## aktashite (Cu₆Hg₃As₄S₁₂)
r2SCAN+D3(BJ) results
orientationally averaged effective hole mass (harmonic average): 0.311 m0